Calculated properties

GGA-PBEsol run on rhombohedral CrTi2ZrN4 [R3m], O on the N site (next to 3 Cr and 3 Ti), 1 in 16 finished: electronic density of states near the Fermi level (within about 0.4 eV) = 0.379 states/eV per atom, spin polarisation of the electronic states near the Fermi level = -5.92 %, net magnetic moment of the simulation cell (spin only) = 7.646 μ_B, largest local spin magnetic moment μ_spin = 1.934 μ_B
SCAN+rVV10 run on cubic Mn2IrAl [F-43m], neutral Mn on the Ir site, 32-atom cell finished: electronic density of states near the Fermi level (within about 0.4 eV) = 0.456 states/eV per atom, spin polarisation of the electronic states near the Fermi level = -13.44 %, net magnetic moment of the simulation cell (spin only) = 65.37 μ_B, largest local spin magnetic moment μ_spin = 3.886 μ_B
r2SCAN+SOC run on Y2Pt2Bi [P4/mbm], neutral Y vacancy, 30-atom cell finished: electronic density of states near the Fermi level (within about 0.4 eV) = 0.430 states/eV per atom
r²SCAN run on cubic ordered Hf0.25Zr0.75RuCo4 [P-43m] finished: electronic density of states near the Fermi level (within about 0.4 eV) = 0.990 states/eV per atom, spin polarisation of the electronic states near the Fermi level = -54.91 %, largest local spin magnetic moment μ_spin = 1.786 μ_B, mixing energy relative to ZrRuCo4 and HfRuCo4 in the F-43m structure = 0.170 meV atom⁻¹
HSE run on trigonal Si3C [P-3m1], neutral Si vacancy (next to 4 Si), 32-atom cell finished: electronic density of states near the Fermi level (within about 0.4 eV) = 0.133 states/eV per atom
r2SCAN+rVV10 run on AuCu3 [P63/mmc], Ni substituting for Cu, 1 in 18 finished: electronic density of states near the Fermi level (within about 0.4 eV) = 0.337 states/eV per atom
r²SCAN run on orthorhombic MoP (molybdenum phosphide) [Pnma] finished: electronic density of states near the Fermi level (within about 0.4 eV) = 0.536 states/eV per atom, modulus of rigidity (Hill average) = 120.7 GPa, Young's modulus (Voigt–Reuss–Hill average) = 302.0 GPa, ν_VRH = 0.251, polycrystalline P-wave velocity = 7.075 km/s, aggregate shear-wave velocity V_S = 4.078 km/s
r²SCAN run on monoclinic PdCu5Zn6 [C2/m], Au on the Zn site (next to 6 Cu, 2 Pd and 4 Zn), 1 in 18 finished: electronic density of states near the Fermi level (within about 0.4 eV) = 0.255 states/eV per atom
r2SCAN+rVV10 run on NbO [Pm-3m], Sc substituting for Nb, 1 in 12 finished: electronic density of states near the Fermi level (within about 0.4 eV) = 0.299 states/eV per atom
HSE run on hexagonal Nb5Si3 (pentaniobium trisilicide) [P63/mcm], Bi on the Si site, 8.33% Bi (remark: doubtful: the average over energy may be far from the value at the Fermi level itself, and can even change the other way) finished: electronic density of states near the Fermi level (within about 0.4 eV) = 0.416 states/eV per atom
HSE run on cubic CuF3 (copper(III) fluoride) [Im-3] finished: electronic density of states near the Fermi level (within about 0.4 eV) = 0.245 states/eV per atom
r2SCAN+D3(BJ) run on hexagonal V2GaC [P63/mmc] finished: electronic density of states near the Fermi level (within about 0.4 eV) = 0.550 states/eV per atom
rVV10 run on alpha-tin monoxide, Pt on the Sn site, 1 in 16 finished: electronic density of states near the Fermi level (within about 0.4 eV) = 0.024 states/eV per atom
r²SCAN run on tetragonal RhCu2Al3 [P4/mmm], Ge on the Al site (next to 6 Al, 4 Cu and 4 Rh), 1 in 12 finished: electronic density of states near the Fermi level (within about 0.4 eV) = 0.327 states/eV per atom
r2SCAN+D3(BJ)-ATM run on tetragonal Sr2RuRhGe2 [P-4m2], neutral Sr vacancy, 24-atom cell finished: electronic density of states near the Fermi level (within about 0.4 eV) = 0.420 states/eV per atom
HSE run on Mg3La4Ag [P4/mmm], neutral N interstitial, 32-atom cell finished: electronic density of states near the Fermi level (within about 0.4 eV) = 0.744 states/eV per atom
GGA-PBEsol run on orthorhombic BaZn2 [Imma] finished: electronic density of states near the Fermi level (within about 0.4 eV) = 0.672 states/eV per atom
GGA-PBEsol run on rhombohedral CaPtAl2 [R3m], Hf on the Ca site, 1 in 8 finished: electronic density of states near the Fermi level (within about 0.4 eV) = 0.430 states/eV per atom
HSE run on hexagonal tungsten carbide [P-6m2], Ti on the W site, 1 in 18 finished: electronic density of states near the Fermi level (within about 0.4 eV) = 0.182 states/eV per atom
GGA-PBEsol run on TaCoSi [Pnma], Ge substituting for Si, 1 in 8 finished: electronic density of states near the Fermi level (within about 0.4 eV) = 0.469 states/eV per atom
GGA-PBEsol run on Mg5Au3 [P63/mcm], Cd substituting for Mg (8-fold site), 1 in 20 (remark: doubtful) finished: electronic density of states near the Fermi level (within about 0.4 eV) = 0.326 states/eV per atom
r²SCAN run on cubic UNi4Zn [F-43m], neutral U vacancy, 24-atom cell finished: electronic density of states near the Fermi level (within about 0.4 eV) = 1.021 states/eV per atom
BEEF-vdW run on cubic TaPtCuZn [F-43m], Mn on the Pt site, 1 in 8 finished: electronic density of states near the Fermi level (within about 0.4 eV) = 0.522 states/eV per atom
HSE run on tetragonal CaZn4Si3 [P4/mmm], neutral native Ca interstitial, 32-atom cell finished: electronic density of states near the Fermi level (within about 0.4 eV) = 0.162 states/eV per atom